DFT results

Calculations on wurtzite GaN with Ca on 16.7% of the cation sites and Hf on 16.7% of the cation sites ((0001) film at 0% biaxial strain, one quasi-random Ga32Ca8Hf8N48 cell) with GGA-PBEsol (remark: not checked against measurements) yield a squared thickness-mode coupling factor k_t² of 6.8 %.
Calculations on wurtzite ZnO co-doped with Li (4.17% of cation sites) and Sc (4.17% of cation sites) (zero external stress, random alloy modelled by one Zn44Li2Sc2O48 SQS) with r²SCAN (remark: not checked against measurements) yield a squared thickness-mode coupling factor k_t² of 9.4 %.
Calculations on Mg-substituted wurtzite ZnO (25% cation-site substitution) (zero external stress, random alloy modelled by one Zn36Mg12O48 SQS) with GGA-PBEsol (remark: not checked against measurements) yield a squared thickness-mode coupling factor k_t² of 9.9 %.
With r²SCAN, we obtain for wurtzite Zn0.67Mg0.33O with Na on 4.17% of the cation sites and compensating vacancies on 2.08% of the O sites (zero external stress, random alloy modelled by one Zn30Mg16Na2O47 SQS) (remark: not checked against measurements) a squared thickness-mode coupling factor k_t² of 14.5 %.
Calculations on wurtzite ZnO co-doped with Li (16.7% of cation sites) and In (16.7% of cation sites) (zero external stress, random alloy modelled by one Zn32Li8In8O48 SQS) with LDA (remark: not checked against measurements; the gap is narrow, which makes responses unsure) yield a squared thickness-mode coupling factor k_t² of 21.2 %.